At the binary-encounter-Bethe (BEB) theory on G0W0 levels//ωB97X-D3(BJ) level, gaseous Rh(hfac)(CO) (name: carbonyl(hexafluoroacetylacetonato)rhodium) (remark: not checked against measurements) shows a total EI cross section (70 eV) of 26.3 Å², a total EI cross section (100 eV) of 27.4 Å², a total EI cross section (200 eV) of 24.1 Å², a total EI cross section (500 eV) of 15.4 Å² and a total EI cross section (1000 eV) of 9.70 Å². According to PBE0-D3(BJ) on r²SCAN+rVV10 geometries, the reaction Si-O + NH3 → Si-NH2 + H-O of one molecule with one Si-O bond in SiO₂ (amorphous, low density) (on average for 3 bonds taken as representative) (remark: the same calculation in r2SCAN+rVV10 missed its lab check on reaction energies; the glass is a bond-switching model) has a reaction energy relative to the gas-phase molecule and the pristine glass (negative = exothermic) of 0.86 eV. According to ωB97M-V/C-PCM//B3LYP-D4 with no outer waters and a literature proton hydration energy, the aqueous half-reaction [WO3F(OH)]²⁻ + H2O + e⁻ ⇌ [WO2F(OH)3]³⁻ (remark: the same calculation in ωB97M-V/SMD missed its lab check) has a standard electrode potential vs SHE of -2.64 V. At the LAK on r²SCAN geometries level, a Ga atom (neighbours O at 1.81, 1.84, 1.86 and 1.90 Å; nearest metal In at 2.93 Å; 1.99 Å from the defect) at an O vacancy (charge +2; the missing O was bonded to 1 In and 2 Ga; nearest metals Ga at 1.7 Å, Ga at 2.0 Å, In at 2.5 Å, Ga at 3.0 Å and Ga at 3.0 Å) in a-InGaO (In:Ga = 1:2) (remark: such values missed their lab check; a learned potential made the glass) shows a ⁷¹Ga quadrupole coupling constant (C_Q) of -14.2 MHz and an EFG tensor asymmetry of 0.63.